First-principles data

Task: estimate the an optimally tuned hybrid (PBE-based, from HSE06's permittivity) result for monoclinic sodium copper oxide NaCuO2 (C2/m, no. 12) (permittivity: HSE06).
Answer: optimally tuned α_SR 19.4 % and position variance ⟨r²⟩ − ⟨r⟩² of the tuning Wannier function 0.88 Å²